* orthorhombic HfZr2N3 [Immm, No. 71]: DFT (PBEsol) average volume per atom 11.7 Å³/atom
* Cu6Ir3Pt [P-6m2], -1.2% biaxial strain in the (0001) plane: DFT (PBEsol) average volume per atom 12.7 Å³/atom
* rhombohedral Sc2Ni2SnS [R3m, No. 160], -2% biaxial strain in the (0001) plane: PET-OMat-S (machine-learned potential) average volume per atom 17.1 Å³/atom
* tetragonal ordered EuS0.5Te0.5 [P4/mmm, No. 123], +2% uniaxial strain along [001], other dimensions held: DFT (PBE) magnetic moment per atom 3.49 μB per atom